wurtzite GaN [P63mc], Ca on Ga's site next to Sc on Ga's site, charge +1, spin 1, about Cs symmetry, nucleus: Ga with 4 N at 1.92 to 1.96 Å, 1.96 Å from the atom with the most spin, mean of 2 alike; hybrid DFT (HSE06) (remark: the isotropic part lacks core polarization); A_iso(⁶⁹Ga) -49.9 MHz; anisotropic part (A∥ − a_iso)/2 of the ⁶⁹Ga hyperfine interaction 0.89 MHz
Rh(111) with 4.0×10¹⁴ cm⁻² Br adsorbed on the terrace, etch step *RhBr2 + *Br → RhBr3(g) (the Rh is an adatom, and takes Br from the terrace), 0.99 nm² supercell; transition-state theory on rev-vdW-DF2//r2SCAN+rVV10 (remark: not checked against measurements; a higher saddle may lie on the way; its electronic state is in doubt; r2SCAN+rVV10's magnetism here may be an artefact; the products lie above the transition state; the saddle may be that of another motion); log10 of the first-order rate constant k (s⁻¹) for crossing the barrier at 25 °C 8.5; log10 of the first-order rate constant k (s⁻¹) for crossing the barrier at 250 °C 10.0; log10 of the first-order rate constant k (s⁻¹) for crossing the barrier at 600 °C 10.8
α-cristobalite SiO2(101) with a single-silanol density of 4.9 nm⁻², band of the bend of OH bonded to Hf and Si (one mode per cell) at the reacting site after the step O-HfBr3* + H2O → O-HfBr2(OH)* + HBr (earlier: HfBr4 binds at O-H and loses Br as HBr), 1.6 nm² surface cell; DFT (PBEsol) (remark: such values missed their lab check in r2SCAN+rVV10; the product may have lower forms); ν̃_harm 914 cm^-1
the aqueous conversion of [Cd(C4H4O6)(H2O)5] (capped trigonal prismatic, singlet, ligand bound by 1 alcohol OH and 1 carboxyl O, protonated at alcohol O and coordinated alcohol O) to [Cd(C4H4O6)(H2O)4] (octahedral, singlet, ligand bound by 2 carboxyl O, protonated at alcohol O ×2), balanced by liquid water; ligand, in any protonation state: L-tartrate; r2SCAN-D4/SMD//B3LYP-D4 with no outer waters (remark: not checked against measurements); standard-state Gibbs free energy change (25 °C) -11.1 kJ/mol
amorphous In-Ga oxide (In:Ga = 3:1), In atom (bonded to 5 O; to 6 O without the defect; 3.83 Å from the defect) at interstitial H (charge +1; as a hydroxyl; nearest metals Ga at 2.2 Å, In at 2.6 Å, In at 3.0 Å, Ga at 3.1 Å and In at 3.2 Å); LAK on r2SCAN geometries (remark: such values missed their lab check, which had only other elements; a learned potential made the glass); quadrupole coupling constant C_Q of ¹¹⁵In 209 MHz
CoSi2 thermal ALD on Co/Si-terminated CoSi2(110) using sequential pulses of CoCl2(TMEDA), SiH4 and H2, doses: 10 Pa for 2 s then 100 Pa for 10 s then 100 Pa for 10 s, with 5 s purges, tmeda: tetramethylethylenediamine; a mean-field microkinetic model on RPBE//rev-vdW-DF2 (worse than guessing on published processes) (remark: this model missed its lab check; growth from the precursor alone may be false; the model has no sink for the precursor's carbon, so any that stays limits growth; some by-products' volatility is assumed; saturation is unsure, as dense layers rebuild the surface; no growth of CoSi2; that may be false, as this functional puts deposition too far uphill; not yet steady); net GPC (Co, 100 °C) 0.00 atoms/nm²; net GPC (Si, 100 °C) 0.0076 atoms/nm²
wurtzite ZnO [P63mc], Ce on Zn's site, charge +2; DFT (r2SCAN); off-center displacement of Ce 0.19 Å
4H-SiC [P63mc, hexagonal], O_i–Si_C pair, 4H polytype, charge -1, spin 1/2, on the hexagonal site of C, about Cs symmetry, nucleus: Si with 3 C at 1.86 to 1.89 Å and 1 Si at 2.22 Å, 2.22 Å from the atom with the most spin; r2SCAN on HSE06 geometries (remark: this charge is never the stable one); spin-up minus spin-down electron count in the atom's Voronoi cell 0.177 electrons
A-La2O3, Co_La, charge +3, spin 5/2, about Cs symmetry, nucleus: La with 7 O at 2.35 to 2.69 Å, 3.97 Å from the atom with the most spin, mean of 2 alike; DD-PBE0 on HSE06 geometries (remark: hardly checked against measurements for such a metal; a lower, rearranged state exists; the isotropic part lacks core polarization); isotropic part of the ¹³⁹La hyperfine tensor 3.30 MHz; ¹³⁹La dipolar hyperfine term A_dip (A∥ = A_iso + 2A_dip) 0.94 MHz
amorphous In-Ga oxide (In:Ga = 1:5), O atom (bonded to 3 Ga; 3.73 Å from the defect) at an O vacancy holding one H (charge +1; as H on metal; the missing O was bonded to 1 In and 2 Ga; nearest metals Ga at 1.9 Å, Ga at 2.1 Å, In at 2.2 Å, Ga at 3.6 Å and Ga at 3.6 Å); DFT (r2SCAN) (remark: not checked against measurements; a learned potential made the glass; without the cell's charged background, about 0.2 eV higher per unit of positive charge; with the core hole its sign may differ); O 1s BE shift (initial state only) vs. mean O BE of the defect-free film 0.05 eV; ΔE_B(O 1s, initial state) with respect to the same site in the defect-free cell -0.01 eV
diamond-cubic Ge [Fd-3m], In on Ge's site next to N on Ge's site, in its lowest form at each charge; DD-r2SCAN; relaxation volume for q = -1, E_F at the VBM -11.2 Å^3; relaxation volume (charge state -1, electron reservoir at the CBM) -19.0 Å^3; gradient of formation energy against tensile biaxial strain, (001) plane, charge -1, p-type limit (E_F at VBM) 67 meV/%; rate of change of the formation energy with uniaxial-stress tensile strain along [110], q = -1, Fermi energy at the valence band edge, lowest value over orientations 26 meV/%; maximum strain derivative of the defect formation energy over orientations, uniaxial tension along [110], charge state -1, Fermi level at the VBM 40 meV/%
amorphous phase of In-Ga-Zn-O with 1:2:1 cation stoichiometry, O atom (bonded to 1 In and 2 Ga; to 2 In and 1 Ga without the defect; 3.23 Å from the defect) at an O vacancy (charge +2; the missing O was bonded to 2 In, 1 Ga and 1 Zn; nearest metals Ga at 2.1 Å, In at 2.3 Å, Zn at 2.6 Å, In at 3.1 Å and Zn at 3.3 Å); DFT (r2SCAN) (remark: such values missed their lab check; a learned potential made the glass); ¹⁷O quadrupole coupling constant (C_Q) -4.80 MHz; η_Q 0.82
wurtzite ZnO co-doped with Na (4.17% of cation sites) and Al (4.17% of cation sites), zero external stress, single Zn44Na2Al2O48 SQS cell, concerted ferroelectric switching via layered hexagonal geometry; DFT (PBEsol) (remark: the same calculation in r2SCAN+rVV10 missed its lab check; real films switch at far lower fields); intrinsic coercive field from the maximum slope of the switching path, forward 19.3 MV/cm; intrinsic E_c from the steepest slope of the path (backward) 19.3 MV/cm
pristine monoclinic HfO2(-111), O atom (in C12H10Co2O6; bonded to C, and to Hf of the surface; O-C 1.17 Å, O-surface Hf 2.55 Å; one of 2 alike) of reacted dicobalt hexacarbonyl tert-butylacetylene (rearranged), 0.76 nm⁻² coverage; r2SCAN on r2SCAN+rVV10 geometries (remark: other products may be lower; less sure, as electrons probably drifted into a level that the hole pulls down); Bader charge of O with the core hole (hole charge included) -0.74 e; ΔN_Bader of the adsorbate (core-hole state minus ground state, overestimates charge transfer) 0.16
amorphous phase of In-Ga-Zn-O with 4:2:3 cation stoichiometry, O atom (of a hydroxyl; neighbours In at 2.13 Å (which has 5 O), Zn at 2.16 Å (4 O), In at 2.22 Å (5 O); H at 0.976 Å; 0.98 Å from the defect) at interstitial H (charge +1; as a hydroxyl; nearest metals In at 2.6 Å, In at 2.7 Å, Zn at 2.9 Å, In at 3.2 Å and In at 3.3 Å), spectrum broadened by 1 eV, photon energies calibrated using the experimental ZnO peak; r2SCAN with a full core hole (remark: not checked against measurements; a learned potential made the glass); peak absorption cross section at the oxygen K edge (1st peak out of 3) 1.03 Mb; O K-edge absorption cross section at the 2nd of 3 peaks 1.27 Mb; O K-edge absorption cross section at the 3rd of 3 peaks 0.55 Mb
the reaction Al(CH3)2* → Al(CH3)* + CH3* on Al-terminated Ni2Al3(10-11); r2SCAN+rVV10//rev-vdW-DF2 (remark: this method puts whole depositions too far uphill); ΔE_rxn (species adsorbed separately) -0.61 eV